We ran r²SCAN, of the electrons alone on HgNaSe [C2/m] and found that its n is 2.405 and its birefringence Δn is 0.740.

When Tl2PtBr4 [Cmmm] is calculated with r2SCAN, the Br EFG V_zz is 38.14 10²¹ V/m², the EFG asymmetry parameter η at Br is 0.12, the ⁷⁹Br NQR frequency is 142.7 MHz and the ⁷⁹Br nuclear quadrupole coupling constant is 284.7 MHz.